r2SCAN+rVV10 predicts that a shorted capacitor of polar (Pca21) Hf0.5Zr0.5O2 (001) between Ti-ended TiN(111) electrodes (8 cation planes thick, ordered alloy, rock-salt TiN strained to fit the film, abrupt single-domain model, polarization counted from cubic fluorite, with Ti in place of all the outermost cations at its top interface, polarized toward the top interface) (remark: not checked against measurements; sensitive to spin; electrons in the film probably pin an interface's barrier; the film became distorted at an interface; the reference film became distorted at an interface) has a shift of the top interface's electron barrier from the stoichiometric interface's of 0.25 eV. PBEsol on r2SCAN+rVV10 geometries gives a shorted capacitor of polar (Pca21) Hf0.5Zr0.5O2 (001) between O-ended RuO2(100) electrodes (8 cation planes thick, ordered alloy, rutile RuO2 strained to fit the film, abrupt single-domain model, polarization counted from cubic fluorite, with 1/2 O added for each outermost cation at its top interface, polarized away from the top interface) (remark: not checked against measurements; sensitive to spin; the film became distorted at an interface; sensitive to spin in the reference capacitor; the reference film became distorted at an interface) a shift of the top interface's electron barrier from the stoichiometric interface's of 0.36 eV. LDA on r2SCAN+rVV10 geometries predicts that a shorted capacitor of polar (Pca21) Hf0.5Zr0.5O2 (111) between Rh(111) electrodes (6 cation planes thick, ordered alloy, fcc Rh strained to fit the film, abrupt single-domain model, polarization counted from cubic fluorite, with 1/2 N added for each outermost cation at its top interface, polarized away from the top interface) (remark: not checked against measurements) has a shift of the top interface's electron barrier from the stoichiometric interface's of 0.55 eV. RPBE on r2SCAN+rVV10 geometries gives an orthorhombic (Pca2_1) HfO<sub>2</sub>(001) ferroelectric capacitor with Mo(110) electrodes at zero bias (thickness 8 cation planes, bcc Mo matched in-plane to the film, ideal abrupt single-domain model, P measured from the cubic fluorite reference, per outermost cation at the top interface 1/2 O taken out and 1/2 N put in, P directed at the top interface) (remark: not checked against measurements) a shift of the top interface's electron barrier from the stoichiometric interface's of -0.79 eV.